Calculated properties

| formula | case | functional | remark | mean optical permittivity |
|---|---|---|---|---|
| (La, Mo)-codoped t-ZrO2 (P42/nmc) with dopants on 12.5% and 6.25% of cation sites, respectively | fully relaxed, single Zr26La4Mo2O64 SQS | r²SCAN+rVV10 | not checked against measurements; the tetragonal cell is distorted, and is tetragonal only on average | 5.10 |
| monoclinic P21/c HfO2 co-doped with Sr (6.25%) and Ta (12.5%) on the cation sublattice | fully relaxed, single Hf26Ta4Sr2O64 SQS | r²SCAN+rVV10 | not checked against measurements | 4.65 |
| monoclinic (P21/c) HfO2 with Se on 1.56% of the anion sites | stress-free, Hf32O63Se cell | r2SCAN meta-GGA | not checked against measurements | 4.69 |
| Hf0.25Zr0.75O2:La (12.5 cat%) in the monoclinic P21/c phase with compensating V_O on 3.12% of sites | fully relaxed, single Zr21Hf7La4O62 SQS | r²SCAN+rVV10 | not checked against measurements | 4.72 |